Computed values

| Crystal | Case | Method | Remark | Harmonic wavenumber [cm-1] |
|---|---|---|---|---|
| alpha-cristobalite SiO2 (101) surface carrying 4.9 × 10¹⁴ single silanols/cm² | band of the O-H stretch of weakly hydrogen-bonded OH bonded to Si (the 3rd highest in wavenumber of 3 such; one mode per cell) at the reacting site after the step O-H* + HfI4 → O-HfI3* + HI, 1.6 nm² cell | DFT-PBEsol | such values missed their lab check in r2SCAN+rVV10; the product may have lower forms | 3420 |